DFT results

bare GaAs(001)-β2(2×4), neutral Bi atom on As's site, cell cross-section 2.55 nm² parallel to the surface | rev-vdW-DF2//r2SCAN+rVV10 (remark: r2SCAN+rVV10 missed its lab check) | E_seg(L7→L1), negative for favourable segregation: -0.99 eV | segregation energy from the seventh atomic layer to the third atomic layer (a fourfold site) (negative if favourable): -0.40 eV | segregation energy from the seventh atomic layer to the third atomic layer (a threefold site next to one anion) (negative if favourable): -0.98 eV | segregation energy from the seventh atomic layer to the fifth atomic layer, negative if favourable: -0.19 eV
bare InP(001)(2×4) mixed-dimer surface, neutral O atom on P's site, cell cross-section 2.77 nm² parallel to the surface | HSE06-D3(BJ)//r2SCAN+rVV10 (remark: r2SCAN+rVV10 missed its lab check; includes a rearrangement of the surface) | E_seg(L7→L1), negative for favourable segregation: -0.70 eV
bare GaAs(001)-β2(2×4), neutral Te atom on As's site, cell cross-section 2.55 nm² parallel to the surface | RPBE//r2SCAN+rVV10 (remark: r2SCAN+rVV10 missed its lab check; the reference has a trapped carrier, so it depends on that one's depth) | E_seg(L7→L1), negative for favourable segregation: -0.75 eV | segregation energy from the seventh atomic layer to the third atomic layer (a fourfold site) (negative if favourable): -0.29 eV | segregation energy from the seventh atomic layer to the third atomic layer (a threefold site next to one anion) (negative if favourable): -0.59 eV | segregation energy from the seventh atomic layer to the fifth atomic layer, negative if favourable: -0.21 eV